Computed values

[DFT-r2SCAN] SrMgAg, film with its surfaces parallel to the (100) planes, about 8 Å thick (on the ordered crystal's own axes), with Cu for the outermost Ag (remark: doubtful): average DOS within approximately ±0.2 eV of the Fermi level = 0.556 states/eV per atom
[DFT-HSE06] Au2PdSn (I-4m2): average DOS within approximately ±0.2 eV of the Fermi level = 0.338 states/eV per atom, avg. Fermi velocity vF = 9.818 10⁵ m/s